compound	space group	case	method	result
Pt9Ti2Ge	P4/mmm	neutral O in an interstitial position (O_i), 24-atom cell	r2SCAN+D3(BJ)-ATM	density of states within about 0.4 eV of the Fermi energy 0.553 states/eV per atom
TaInBaO5	-	(110)-oriented film, about 11 Å thick (on the ordered crystal's own axes), with Pb for the outermost Ba	WC	ionization energy 6.3 eV